Simulation summary

amorphous HfO<sub>2</sub> surface with 6.7 F atoms per nm², reaction [C6H6N]H* + Ru(EtCp)2 → [C6H6N]Ru(EtCp)* + EtCpH (Ru(EtCp)2 = bis(ethylcyclopentadienyl)ruthenium) at a full inhibitor layer of aniline (bound by aniline → aniline*; 3.3 per nm²), in-plane cell area 1.19 nm² / HSE06-D3(BJ)//r2SCAN+rVV10 (remark: not checked against measurements; a higher saddle may lie on the way; a spectator ligand has slipped on or left its metal; one patch of a glass that a learned potential made; the slab has a lower form) / energy of the transition state with respect to the separated reactants 3.90 eV / barrier height measured from the adsorbed state 4.80 eV
(101) face of α-cristobalite (SiO<sub>2</sub>) bearing 4.9 single silanol groups per square nanometer, reaction O-[C3H9Si]* + HfCl4 → O-HfCl3* + [C3H9Si]Cl at a full inhibitor layer of (dimethylamino)trimethylsilane (bound by SiMe3(NMe2) + H* → SiC3H9* + C2H7N; 2.5 per nm²), less one molecule per cell,, 1.63 nm² supercell, gas pressure 10 Pa / transition-state theory on rev-vdW-DF2//r2SCAN+rVV10 (remark: not checked against measurements; with estimated vibrations) / log10 of the net rate per site in s⁻¹ at 150 °C, ignoring competing reactions -15.2 / log10 of the net rate per site in s⁻¹ at 250 °C, ignoring competing reactions -12.5 / log10 of the net rate per site in s⁻¹ at 350 °C, ignoring competing reactions -10.7
TiN(111) ending in a complete oxygen layer at the would-be nitrogen sites, with every third O atom bonded to H, reaction O-H* + Hf(MeCp)2Me(OMe) → O-Hf(MeCp)2Me* + MeOH (Hf(MeCp)2Me(OMe) = methoxo(methyl)bis(methylcyclopentadienyl)hafnium), in-plane cell area 1.62 nm² / r2SCAN+rVV10 (remark: not checked against measurements) / reaction energy from the separated reactants to the adsorbed products -0.50 eV / reaction energy including product desorption, relative to the separated reactants 0.27 eV / ΔE<sub>r</sub> for non-interacting reactants going to non-interacting products, with the surface annealed 0.05 eV / by-product desorption energy 0.78 eV